tetragonal ordered BeSn0.5Ge0.5P2 (I-4) by LDA (remark: doubtful) → average high-frequency dielectric constant 10.89, long-wavelength index of refraction (isotropic average) 3.301
monoclinic ordered In0.4Ga0.4Al0.2N (C2) by PET-OMat-S (machine-learned potential) → polycrystalline shear modulus in the Voigt-Reuss-Hill approximation 84.20 GPa, VRH Young's modulus 212.5 GPa, ν (Hill average) 0.262, H_V (empirical estimate) 12.71 GPa, longitudinal wave velocity of the polycrystalline aggregate 6.639 km/s, S-wave velocity of the polycrystalline material 3.771 km/s
SrCaAuAg (F-43m) by MACE-MPA-0 (machine-learned potential) → longitudinal wave velocity of the polycrystalline aggregate 2.782 km/s, S-wave velocity of the polycrystalline material 1.441 km/s, Debye temperature from elastic wave velocities 159.4 K
monoclinic AlSbSe4 (C2/m) by r2SCAN+D3(BJ) → cell length a 12.54 Å, cell length b 3.708 Å, lattice parameter c 6.378 Å
W2MoGe3Si3 (I4mm) by r2SCAN → ΔE_f -0.14 eV per atom
hexagonal K2NaBi (10-10) surface (P6_3/mmc), 9.8 Å thick by MS0 (remark: doubtful: it includes the strain energy of another functional's geometry) → γ_surf 0.44 J/m²
trigonal RuCoAg2 (P-3m1), Mg dopant on an Ag site (Mg_Ag) (next to 9 Ag and 3 Ru), x_Mg = 25% by r2SCAN → cell length a 2.754 Å, lattice parameter c 18.12 Å, mean dopant-site bond length (CN = 12) 2.777 Å, per-atom volume change ΔV/V_0 -0.215 %
ZrNb4CrC6 (P2/m) by r2SCAN (remark: not the ground state) → DOS near E_F (about ±0.4 eV) 0.316 states/eV per atom, spin polarization ratio near the Fermi energy 12.24 %, largest single-site spin moment (m_max) 2.430 μ_B
hexagonal ZrW2 (P6_3/mmc) by PBEsol → calculated electronic band gap 0.00 eV; vs measured: ZrW2 (Fd-3m): band gap = 0 eV (a metal, no gap)
tetragonal Hf2Zr2PtAu3 (I4mm) by PBEsol → calculated electronic band gap 0.00 eV
hexagonal ordered Ta0.5Nb0.5N (11-20) surface (P-6m2), 8.8 Å thick by r2SCAN → DOS near E_F (about ±0.2 eV) 0.509 states/eV per atom
RbCuO2 (Cmcm), (100) surface, 4.9 Å film by PBEsol → γ_surf 0.19 J/m²
orthorhombic Hf3InN (Cmcm), Sn dopant on an In site (Sn_In), 1 out of 6 by PET-OMAD-S (machine-learned potential) → substitutional energy -0.49 eV
TiCu2 (Cmcm), (100) surface, 3.9 Å film by PET-OMAD-S (machine-learned potential) → γ_surf 2.05 J/m²
tetragonal Rh4CuZn3 (I4/mmm), neutral Zn-site vacancy (V_Zn) (site 2 of 2), 32 atoms/cell by r2SCAN → DOS near E_F (about ±0.4 eV) 1.114 states/eV per atom
Mg2AuAg (Fm-3m), (110) surface, 18.5 Å film by HISS → DOS near E_F (about ±0.2 eV) 0.262 states/eV per atom